Calculated properties

ordered W0.5Mo0.5S2 (R-3m, rhombohedral), temperature: 300; Boltzmann equation in r2SCAN+rVV10; Tr(κL)/3 at 300 K from DFT (r2SCAN) and the Boltzmann transport equation: 101.23 W m⁻¹ K⁻¹; average frequency-normalised phonon broadening at 300 K from r2SCAN including dispersion interactions: 0.2 %; fraction of the phonon thermal conductivity carried by interband tunneling at 300 K (r2SCAN BTE): 0.08 %
Al3FeN4 (P-43m, cubic), temperature: 300; Boltzmann equation in r2SCAN (remark: without scattering by spins); Tr(κL)/3 at 300 K from DFT (r2SCAN) and the Boltzmann transport equation: 136.55 W m⁻¹ K⁻¹; minimum over directions of the lattice thermal conductivity κl at 300 K from r2SCAN Boltzmann transport: 136.55 W m⁻¹ K⁻¹; ratio of maximum to minimum directional lattice thermal conductivity at 300 K from the Boltzmann transport equation with the r2SCAN functional: 1.00
ordered Mg0.25Zn0.75O (P3m1, trigonal), temperature: 300, grain: 20; Boltzmann equation in r2SCAN; Tr(κL)/3 at 300 K from DFT (r2SCAN) and the Boltzmann transport equation: 34.08 W m⁻¹ K⁻¹; minimum over directions of the lattice thermal conductivity κl at 300 K from r2SCAN Boltzmann transport: 25.75 W m⁻¹ K⁻¹; ratio of maximum to minimum directional lattice thermal conductivity at 300 K from the Boltzmann transport equation with the r2SCAN functional: 1.49; average phonon linewidth-to-frequency ratio at 300 K from the Boltzmann transport equation with r2SCAN: 0.82 %; fraction of the phonon thermal conductivity carried by interband tunneling at 300 K (r2SCAN BTE): 0.50 %; r²SCAN κl,avg at T = 300 K and grain size d = 20 nm: 9 W m⁻¹ K⁻¹
Mn6TeO12 (R-3, rhombohedral), temperature: 300; Boltzmann equation in r2SCAN (remark: without scattering by spins); Tr(κL)/3 at 300 K from DFT (r2SCAN) and the Boltzmann transport equation: 5.59 W m⁻¹ K⁻¹; smallest principal value of the lattice thermal conductivity tensor at 300 K calculated with the r²SCAN functional: 3.91 W m⁻¹ K⁻¹; κL,max/κL,min (r2SCAN, 300 K): 1.6